Simulation summary

At the r²SCAN+rVV10 level, Fr2 I6 K1 Sc1 in Fm-3m, #225 shows a formation energy relative to the convex hull of 32 meV atom⁻¹, a ρ of 4.63 g/cm3 and a formation enthalpy with spin-orbit coupling of -1.599 eV atom⁻¹.